Computed values

- α-AlF3 (R-3c), As on F's site: DFT-r2SCAN distance between As and its nearest neighbor F in the +1 charge state 2.33 Å, As dopant offset from the lattice site at q = +1 1.20 Å, distance between As and its nearest neighbor Al in the 0 charge state 2.36 Å, As dopant offset from the lattice site at q = 0 0.99 Å, distance between As and its nearest neighbor Al in the -1 charge state 2.30 Å, As dopant offset from the lattice site at q = -1 0.94 Å